Calculated properties

- Cl₆Rb₃Ti (space group #148): PBEsol+DMFT highest long-lived on-site d-electron moment in the paramagnetic (PM) phase 1.006 μ_B, maximum instantaneous local moment of a d shell 1.381 μ_B
- Co2PtCu5 (space group Cmmm), Zn substituting for Co (next to 2 Co and 10 Cu), 1 in 8: PBEsol+DMFT highest long-lived on-site d-electron moment in the paramagnetic (PM) phase 1.619 μ_B, maximum instantaneous local moment of a d shell 1.830 μ_B
- Ni4Pd (space group Immm): PBEsol+DMFT highest long-lived on-site d-electron moment in the paramagnetic (PM) phase 0.432 μ_B, maximum instantaneous local moment of a d shell 1.050 μ_B, quasiparticle mass enhancement 1/Z 2.551
- FeO₄V (space group #30): PBEsol+DMFT (remark: not the ground state) highest long-lived on-site d-electron moment in the paramagnetic (PM) phase 4.611 μ_B, maximum instantaneous local moment of a d shell 4.652 μ_B
- FeLa₂LiO₆ (space group #148): PBEsol+DMFT (remark: not the ground state) highest long-lived on-site d-electron moment in the paramagnetic (PM) phase 2.818 μ_B, maximum instantaneous local moment of a d shell 3.087 μ_B
- S₈Sn₂TiV (space group #12), Tiᵢ×, periodic cell with 24 atoms: PBEsol+DMFT highest long-lived on-site d-electron moment in the paramagnetic (PM) phase 2.188 μ_B, maximum instantaneous local moment of a d shell 2.545 μ_B
- CoO₂Pd delafossite, Pt_Pd, x_Pt = 14.3%: PBEsol+DMFT highest long-lived on-site d-electron moment in the paramagnetic (PM) phase 0.078 μ_B, maximum instantaneous local moment of a d shell 1.033 μ_B
- AgTiZn₂ (space group #123): PBEsol+DMFT highest long-lived on-site d-electron moment in the paramagnetic (PM) phase 0.495 μ_B, maximum instantaneous local moment of a d shell 1.854 μ_B, quasiparticle mass enhancement 1/Z 1.356
- GaMn₃Se₈V (space group #160), Ga_Se× (next to 3 Mn), periodic cell with 26 atoms: PBEsol+DMFT highest long-lived on-site d-electron moment in the paramagnetic (PM) phase 2.867 μ_B, maximum instantaneous local moment of a d shell 3.180 μ_B
- C₃Ti₂W₂ (space group #12): PBEsol+DMFT highest long-lived on-site d-electron moment in the paramagnetic (PM) phase 0.000 μ_B, maximum instantaneous local moment of a d shell 1.528 μ_B, quasiparticle mass enhancement 1/Z 1.027
- MoSi2-type PdTi₂, Ta_Ti, 1 in every 18 substituted: PBEsol+DMFT highest long-lived on-site d-electron moment in the paramagnetic (PM) phase 0.126 μ_B, maximum instantaneous local moment of a d shell 1.666 μ_B
- N₄Nb₃V (space group #156), Vac_Nb× (site 3 of 3), periodic cell with 32 atoms: PBEsol+DMFT highest long-lived on-site d-electron moment in the paramagnetic (PM) phase 0.515 μ_B, maximum instantaneous local moment of a d shell 1.883 μ_B
- Mg2CoSn (space group P63/mmc), (0001) surface, 8.6 Å film: PBEsol+DMFT highest long-lived on-site d-electron moment in the paramagnetic (PM) phase 0.184 μ_B, maximum instantaneous local moment of a d shell 1.325 μ_B, quasiparticle mass enhancement 1/Z 1.356
- SrCuCrAs2 (space group I-4m2), Ba substituting for Sr, 1 in 5: PBEsol+DMFT highest long-lived on-site d-electron moment in the paramagnetic (PM) phase 3.203 μ_B, maximum instantaneous local moment of a d shell 3.540 μ_B
- alpha-Sr2VO4 (space group I4/mmm), Pt substituting for V, 1 in 5: PBEsol+DMFT highest long-lived on-site d-electron moment in the paramagnetic (PM) phase 0.798 μ_B, maximum instantaneous local moment of a d shell 1.585 μ_B
- Mg₂NiPt₉ (space group #123), Pt_Mg×, periodic cell with 48 atoms: PBEsol+DMFT highest long-lived on-site d-electron moment in the paramagnetic (PM) phase 0.481 μ_B, maximum instantaneous local moment of a d shell 1.056 μ_B
- P₄V (space group #15), (001) face, d_slab = 8.1 Å: PBEsol+DMFT highest long-lived on-site d-electron moment in the paramagnetic (PM) phase 1.174 μ_B, maximum instantaneous local moment of a d shell 2.161 μ_B, quasiparticle mass enhancement 1/Z 2.459
- CaCoTeO5 (space group C2/c), (110) surface, 10.1 Å film: PBEsol+DMFT highest long-lived on-site d-electron moment in the paramagnetic (PM) phase 2.894 μ_B, maximum instantaneous local moment of a d shell 2.920 μ_B
- C₆Cr₂₃ (space group #225), Mg_Cr (4-fold site), 1 in every 23 substituted: PBEsol+DMFT highest long-lived on-site d-electron moment in the paramagnetic (PM) phase 0.648 μ_B, maximum instantaneous local moment of a d shell 2.166 μ_B
- CuNiP (space group #216), Zn_Ni, 1 in every 8 substituted: PBEsol+DMFT highest long-lived on-site d-electron moment in the paramagnetic (PM) phase 0.084 μ_B, maximum instantaneous local moment of a d shell 0.995 μ_B
- CuLi₂O₂ (space group #12), N_O, 1 in every 12 substituted: PBEsol+DMFT highest long-lived on-site d-electron moment in the paramagnetic (PM) phase 0.841 μ_B, maximum instantaneous local moment of a d shell 0.939 μ_B
- HfFeIr2Ni2Ga2 (space group P-4m2): PBEsol+DMFT highest long-lived on-site d-electron moment in the paramagnetic (PM) phase 2.300 μ_B, maximum instantaneous local moment of a d shell 2.566 μ_B
- NiRhZn₂ (space group #225), (110) face, d_slab = 6.2 Å: PBEsol+DMFT highest long-lived on-site d-electron moment in the paramagnetic (PM) phase 0.183 μ_B, maximum instantaneous local moment of a d shell 1.022 μ_B, quasiparticle mass enhancement 1/Z 1.504
- Se₂Ti (space group #166), free-standing 2D crystal, 1-layer slab: PBEsol+DMFT highest long-lived on-site d-electron moment in the paramagnetic (PM) phase 0.066 μ_B, maximum instantaneous local moment of a d shell 1.462 μ_B, quasiparticle mass enhancement 1/Z 1.107